First-principles data

We ran r2SCAN on an In atom (neighbours O at 2.13, 2.14, 2.19, 2.19, 2.27 and 2.37 Å; nearest metal Zn at 2.87 Å; 4.28 Å from the defect) at an O vacancy (charge +1; the missing O was bonded to 1 In and 2 Zn; nearest metals Zn at 1.8 Å, In at 2.0 Å, Zn at 2.3 Å, Zn at 3.4 Å and Zn at 3.5 Å) in amorphous ternary oxide containing indium and zinc in a mole ratio of 1 to 1 (remark: not checked against measurements; a learned potential made the glass; this method's Ga and In couplings were 30 to 70% too small in two measured radicals; the isotropic part lacks core polarization; this form is never the stable one in HSE06) and found that its isotropic ¹¹⁵In hyperfine coupling is -20.0 MHz, its principal ¹¹⁵In hyperfine value (smallest in size) is -19.6 MHz, its principal ¹¹⁵In hyperfine value (middle in size) is -20.2 MHz and its principal ¹¹⁵In hyperfine value (largest in size) is -20.4 MHz.
When an In atom (neighbours O at 2.07, 2.08, 2.15, 2.17 and 2.18 Å; nearest metal In at 3.19 Å; 4.97 Å from the defect) at an O vacancy (charge +1; the missing O was bonded to 2 In, 1 Ga and 1 Zn; nearest metals In at 2.1 Å, In at 2.2 Å, Ga at 2.4 Å, Zn at 2.5 Å and In at 3.2 Å) in amorphous InGaZnO4 is calculated with r2SCAN (remark: not checked against measurements; a learned potential made the glass; this method's Ga and In couplings were 30 to 70% too small in two measured radicals; the isotropic part lacks core polarization; this form is never the stable one in HSE06), the isotropic ¹¹⁵In hyperfine coupling is 52.0 MHz, the principal ¹¹⁵In hyperfine value (smallest in size) is 50.2 MHz, the principal ¹¹⁵In hyperfine value (middle in size) is 51.1 MHz and the principal ¹¹⁵In hyperfine value (largest in size) is 54.8 MHz.
When an In atom (neighbours O at 2.10, 2.11, 2.14 and 2.18 Å; nearest metal Zn at 2.81 Å; 2.06 Å from the defect) with the most spin in its sphere at an O vacancy (charge +1; the missing O was bonded to 3 In and 1 Zn; nearest metals Zn at 1.9 Å, In at 2.1 Å, In at 2.4 Å, In at 2.7 Å and Zn at 3.6 Å) in amorphous In-Ga-Zn-O (In:Ga:Zn = 1:1:2) is calculated with r2SCAN (remark: not checked against measurements; a learned potential made the glass; it may ionize in a larger cell; this method's Ga and In couplings were 30 to 70% too small in two measured radicals; the isotropic part lacks core polarization; this form is never the stable one in HSE06), the isotropic ¹¹⁵In hyperfine coupling is 3529 MHz, the principal ¹¹⁵In hyperfine value (smallest in size) is 3466 MHz, the principal ¹¹⁵In hyperfine value (middle in size) is 3471 MHz and the principal ¹¹⁵In hyperfine value (largest in size) is 3651 MHz.
We ran HSE06 on r2SCAN geometries on an In atom (neighbours O at 2.03, 2.11, 2.15, 2.20 and 2.31 Å; H at 2.35 Å; nearest metal Zn at 2.85 Å; 2.35 Å from the defect) at interstitial H (charge 0; as H on metal; nearest metals Zn at 1.8 Å, Zn at 2.0 Å, In at 2.3 Å, In at 3.0 Å and Zn at 3.1 Å) in amorphous ternary oxide containing indium and zinc in a mole ratio of 1 to 3 (remark: a learned potential made the glass; the structure isn't a minimum in HSE06; this method's Ga and In couplings were 30 to 70% too small in two measured radicals; the isotropic part lacks core polarization; this form is never the stable one in HSE06) and found that its isotropic ¹¹⁵In hyperfine coupling is -104 MHz, its principal ¹¹⁵In hyperfine value (smallest in size) is -96.0 MHz, its principal ¹¹⁵In hyperfine value (middle in size) is -105 MHz and its principal ¹¹⁵In hyperfine value (largest in size) is -111 MHz.
When an In atom (neighbours O at 2.06, 2.08, 2.10 and 2.27 Å; nearest metal Ga at 3.02 Å; 1.94 Å from the defect) at an O vacancy (charge +1; the missing O was bonded to 1 In and 2 Ga; nearest metals Ga at 1.7 Å, In at 1.9 Å, Ga at 2.3 Å, Ga at 3.2 Å and Ga at 3.4 Å) in amorphous ternary oxide containing indium and gallium in a mole ratio of 1 to 5 is calculated with r2SCAN (remark: not checked against measurements; a learned potential made the glass; this method's Ga and In couplings were 30 to 70% too small in two measured radicals; the isotropic part lacks core polarization; this form is never the stable one in HSE06), the isotropic ¹¹⁵In hyperfine coupling is 1167 MHz, the principal ¹¹⁵In hyperfine value (smallest in size) is 1114 MHz, the principal ¹¹⁵In hyperfine value (middle in size) is 1126 MHz and the principal ¹¹⁵In hyperfine value (largest in size) is 1260 MHz.
When an In atom (neighbours O at 2.07, 2.13, 2.16, 2.17 and 2.22 Å; nearest metal Ga at 2.97 Å; 5.39 Å from the defect) at an O vacancy holding one H (charge 0; as H on metal; the missing O was bonded to 2 Ga and 1 Zn; nearest metals Zn at 1.4 Å, Ga at 1.9 Å, Ga at 2.3 Å, Zn at 3.1 Å and Zn at 3.7 Å) in amorphous In-Ga-Zn oxide (In:Ga:Zn = 1:3:2) is calculated with HSE06 on r2SCAN geometries (remark: not checked against measurements; a learned potential made the glass; this method's Ga and In couplings were 30 to 70% too small in two measured radicals; the isotropic part lacks core polarization; this form is never the stable one in HSE06), the isotropic ¹¹⁵In hyperfine coupling is 35.7 MHz, the principal ¹¹⁵In hyperfine value (smallest in size) is 33.4 MHz, the principal ¹¹⁵In hyperfine value (middle in size) is 33.5 MHz and the principal ¹¹⁵In hyperfine value (largest in size) is 40.3 MHz.
When an In atom (neighbours O at 2.10, 2.11, 2.16, 2.16 and 2.20 Å; nearest metal In at 3.02 Å; 2.45 Å from the defect) at an O vacancy (charge +1; the missing O was bonded to 3 In and 1 Zn; nearest metals Zn at 2.0 Å, In at 2.1 Å, In at 2.5 Å, In at 3.0 Å and Zn at 3.6 Å) in amorphous In-Ga-Zn oxide (In:Ga:Zn = 4:2:3) is calculated with LAK on r2SCAN geometries (remark: not checked against measurements; a learned potential made the glass; it may ionize in a larger cell; the isotropic part lacks core polarization; this form is never the stable one in HSE06), the isotropic ¹¹⁵In hyperfine coupling is 155 MHz, the principal ¹¹⁵In hyperfine value (smallest in size) is 147 MHz, the principal ¹¹⁵In hyperfine value (middle in size) is 147 MHz and the principal ¹¹⁵In hyperfine value (largest in size) is 172 MHz.
We ran r2SCAN on an In atom (neighbours O at 2.17, 2.23, 2.23, 2.26, 2.27, 2.28 and 2.42 Å; nearest metal Ga at 3.07 Å; 4.16 Å from the defect) at an O vacancy (charge +1; the missing O was bonded to 1 In, 1 Ga and 1 Zn; nearest metals Zn at 1.8 Å, In at 1.9 Å, Ga at 2.4 Å, Zn at 3.0 Å and In at 3.3 Å) in amorphous In-Ga-Zn-O (In:Ga:Zn = 2:1:2) (remark: not checked against measurements; a learned potential made the glass; this method's Ga and In couplings were 30 to 70% too small in two measured radicals; the isotropic part lacks core polarization; this form is never the stable one in HSE06) and found that its isotropic ¹¹⁵In hyperfine coupling is 57.8 MHz, its principal ¹¹⁵In hyperfine value (smallest in size) is 56.5 MHz, its principal ¹¹⁵In hyperfine value (middle in size) is 56.7 MHz and its principal ¹¹⁵In hyperfine value (largest in size) is 60.2 MHz.
We ran r2SCAN on an In atom (neighbours O at 2.05, 2.05 and 2.14 Å; nearest metal Zn at 3.34 Å; 1.96 Å from the defect) with the most spin in its sphere at an O vacancy holding one H (charge 0; as H on metal; the missing O was bonded to 2 In and 2 Zn; nearest metals In at 2.0 Å, Zn at 2.0 Å, In at 2.2 Å, Zn at 2.7 Å and Ga at 3.6 Å) in amorphous In-Ga-Zn oxide (In:Ga:Zn = 5:1:6) (remark: not checked against measurements; a learned potential made the glass; this method's Ga and In couplings were 30 to 70% too small in two measured radicals; the isotropic part lacks core polarization; this form is never the stable one in HSE06) and found that its isotropic ¹¹⁵In hyperfine coupling is 4655 MHz, its principal ¹¹⁵In hyperfine value (smallest in size) is 4538 MHz, its principal ¹¹⁵In hyperfine value (middle in size) is 4541 MHz and its principal ¹¹⁵In hyperfine value (largest in size) is 4885 MHz.
When an In atom (neighbours O at 2.07, 2.08, 2.12, 2.14 and 2.18 Å; nearest metal Zn at 2.87 Å; 5.19 Å from the defect) at an O vacancy holding one H (charge 0; as H on metal; the missing O was bonded to 1 In and 2 Ga; nearest metals Ga at 1.9 Å, In at 2.6 Å, Ga at 2.7 Å, In at 3.0 Å and In at 3.6 Å) in amorphous In-Ga-Zn oxide (In:Ga:Zn = 1:2:1) is calculated with r2SCAN (remark: not checked against measurements; a learned potential made the glass; this method's Ga and In couplings were 30 to 70% too small in two measured radicals; the isotropic part lacks core polarization; this form is never the stable one in HSE06), the isotropic ¹¹⁵In hyperfine coupling is 37.2 MHz, the principal ¹¹⁵In hyperfine value (smallest in size) is 31.7 MHz, the principal ¹¹⁵In hyperfine value (middle in size) is 33.0 MHz and the principal ¹¹⁵In hyperfine value (largest in size) is 46.8 MHz.
We ran r2SCAN on an In atom (neighbours O at 2.06, 2.08, 2.15 and 2.15 Å; nearest metal Ga at 2.97 Å; 2.15 Å from the defect) at an O vacancy (charge +1; the missing O was bonded to 1 In, 2 Ga and 1 Zn; nearest metals Ga at 1.8 Å, Ga at 1.9 Å, In at 2.2 Å, Zn at 2.2 Å and In at 3.7 Å) in amorphous In-Ga-Zn-O (In:Ga:Zn = 2:1:1) (remark: not checked against measurements; a learned potential made the glass; this method's Ga and In couplings were 30 to 70% too small in two measured radicals; the isotropic part lacks core polarization; this form is never the stable one in HSE06) and found that its isotropic ¹¹⁵In hyperfine coupling is 711 MHz, its principal ¹¹⁵In hyperfine value (smallest in size) is 685 MHz, its principal ¹¹⁵In hyperfine value (middle in size) is 688 MHz and its principal ¹¹⁵In hyperfine value (largest in size) is 760 MHz.
When an In atom (neighbours O at 2.09, 2.09, 2.11, 2.24, 2.30 and 2.51 Å; nearest metal Zn at 3.23 Å; 2.45 Å from the defect) at interstitial H (charge 0; as H on metal; nearest metals Zn at 1.7 Å, In at 2.5 Å, In at 2.7 Å, Zn at 2.9 Å and In at 3.1 Å) in amorphous In-Ga-Zn-O (In:Ga:Zn = 4:1:1) is calculated with LAK on r2SCAN geometries (remark: a learned potential made the glass; the structure isn't a minimum in HSE06; the isotropic part lacks core polarization; this form is never the stable one in HSE06), the isotropic ¹¹⁵In hyperfine coupling is -98.0 MHz, the principal ¹¹⁵In hyperfine value (smallest in size) is -95.0 MHz, the principal ¹¹⁵In hyperfine value (middle in size) is -98.0 MHz and the principal ¹¹⁵In hyperfine value (largest in size) is -102 MHz.